First-principles data

Si: silicon with 1 Pt and 3 H added, in charge state +1, structure 42484d; PBEsol; energy relative to the starting structure -0.96 eV